Ge4Se3S [P-1]; r2SCAN+rVV10; ΔEf: -0.23 eV/atom
orthorhombic Cs2MnVS4 [#70]; r2SCAN+rVV10; ΔEf: -1.35 eV/atom